Relaxed structures from a DFT study of C on S's site in free-standing monolayer 2H-WS2

They can include metastable forms and reference structures, such as a clean host or a free molecule. Learned potentials proposed many of the starting structures, and made any amorphous part.

A slab (CS71W36, charge +1, net moment 1 μB), relaxed in HSE06:
108
Lattice="18.9535 0 0 -9.4768 16.4142 0 0 0 19" pbc="T T F"
S -0.002 1.822 7.856
S 3.191 1.818 7.961
S 6.334 1.823 8.008
S 9.475 1.823 8.019
S 12.622 1.825 8.01
S 15.767 1.812 7.969
S -1.589 4.602 7.956
S 1.592 4.593 7.958
S 4.745 4.562 8.006
S 7.9 4.562 8.021
S 11.055 4.56 8.022
S 14.206 4.561 8.005
S -3.164 7.309 8.006
S 0 7.32 7.992
S 3.166 7.31 8.007
S 6.323 7.296 8.021
S 9.475 7.293 8.025
S 12.631 7.299 8.019
S -4.741 10.029 8.016
S -1.58 10.042 8.01
S 1.584 10.039 8.012
S 4.738 10.029 8.018
S 7.896 10.029 8.021
S 11.058 10.026 8.02
S -6.309 12.755 8.007
S -3.15 12.762 8.011
S 0 12.766 8.014
S 3.153 12.764 8.015
S 6.313 12.754 8.009
S 9.475 12.757 8.004
S -7.864 15.475 7.959
S -4.716 15.489 7.992
S -1.572 15.502 8.013
S 1.575 15.5 8.015
S 4.713 15.487 7.994
S 7.87 15.483 7.968
W 0.012 0 9.482
W -1.569 2.749 9.481
W 1.573 2.737 9.476
W -3.154 5.473 9.548
W 0 5.477 9.527
W 3.15 5.474 9.549
W -7.894 13.682 9.549
W -6.309 16.409 9.53
W 6.298 16.403 9.537
W 6.32 -0.001 9.565
W 9.478 -0.001 9.577
W 12.635 0.002 9.568
W 4.735 2.725 9.55
W 7.899 2.736 9.578
W 11.053 2.733 9.579
W 14.221 2.726 9.553
W 6.315 5.471 9.575
W 9.478 5.47 9.584
W 12.639 5.474 9.575
W -4.737 8.207 9.575
W -1.578 8.215 9.563
W 1.579 8.211 9.564
W 4.74 8.207 9.577
W 7.898 8.208 9.583
W 11.053 8.206 9.582
W -6.316 10.944 9.575
W -3.161 10.942 9.574
W 0.002 10.943 9.573
W 3.16 10.944 9.576
W 6.314 10.941 9.578
W 9.48 10.944 9.575
W -4.732 13.675 9.564
W -1.577 13.679 9.574
W 1.575 13.676 9.575
W 4.738 13.676 9.567
W 7.893 13.687 9.552
C -0.012 1.81 10.351
S 3.114 1.819 11.078
S 6.308 1.821 11.125
S 9.475 1.821 11.139
S 12.647 1.825 11.127
S 15.84 1.817 11.08
S -1.555 4.538 11.082
S 1.555 4.527 11.078
S 4.72 4.549 11.116
S 7.891 4.559 11.139
S 11.063 4.557 11.138
S 14.231 4.551 11.117
S -3.149 7.288 11.121
S -0.001 7.283 11.11
S 3.15 7.288 11.123
S 6.315 7.291 11.139
S 9.475 7.294 11.144
S 12.639 7.295 11.138
S -4.738 10.03 11.136
S -1.578 10.03 11.131
S 1.58 10.027 11.132
S 4.736 10.029 11.138
S 7.898 10.038 11.138
S 11.058 10.035 11.138
S -6.321 12.779 11.122
S -3.158 12.768 11.132
S -0.002 12.764 11.136
S 3.16 12.77 11.133
S 6.325 12.776 11.126
S 9.477 12.783 11.117
S -7.903 15.535 11.083
S -4.747 15.505 11.113
S -1.583 15.504 11.132
S 1.584 15.502 11.133
S 4.74 15.502 11.121
S 7.911 15.543 11.081
